Calculated properties

Calculations on a (001)-oriented orthorhombic CsMnO4 surface in Pnma, No. 62 (11.9 Å thin film) with DFT-LDA yield an electron affinity of 5.1 eV.